First-principles data

AuGaScY in P-43m, La_Y, 1 in 8 / PET-OMAD-S (machine-learned potential) / ΔE_sub 0.31 eV